First-principles data

Compound	Symmetry	Method	Remark	Energy of mixing from Cs2CdCl4 and Cs2CdF4 in the I4/mmm structure [meV/atom]
Cs2CdCl3F	I4mm	DFT (PBE)	doubtful: the cell and its end members may not have kept one structure	43.91
Cs₂CdCl₂F₂	No. 139	DFT (PBE)	doubtful: the cell and its end members may not have kept one structure	64.90